1. SiC$_2$N$_4$ in Pn$\bar{3}$m, No. 224, +2% equibiaxial strain in (001): HSE06 volume 20.8 Å3/atom
2. Zr$_3$Ga$_3$Al$_2$ in Pmmm, No. 47: r²SCAN elastic Debye temperature θ$_D$ 419.5 K
3. Pd$_7$Li$_3$ in C2/m, No. 12: PET-OMat-S (machine-learned potential) volume 14.6 Å3/atom
4. HfWSe$_4$ in P2/m, No. 10, +1.5% equibiaxial strain in (001): r2SCAN+rVV10 volume 22.9 Å3/atom